First-principles data

Compound & Case & Theory & Remark & Energy change from the bare film (per pair of charges put on the faces, taking up HF and giving off H2O, negative if favorable) [eV] \\
\hline
vacuum-separated Hf0.5Zr0.5O2 (101) slab containing 6 cation planes and constructed from the non-centrosymmetric orthorhombic structure (space group Pca2_1) & polarization along c, alternating Hf and Zr planes, 1 F⁻ adsorbed on the positive surface and as many O replaced by F on the negative surface per 37 Å² cell & r2SCAN on r2SCAN+rVV10 geometries & not checked against measurements; the bare film is only metastable & -3.826 \\